LDA predicts that cubic NaSbO₃ (sodium antimonate) [Pm3̄m, no. 221] has a density of 5.472 g/cm³, a lattice constant a of 3.882 Å and a mean distance from the Sb site to its 6 nearest neighbours of 1.941 Å. As measured, NaSbO3 (R-3) has a density of 4.8 g/cm³ (powder, commercial grade, about 95% pure).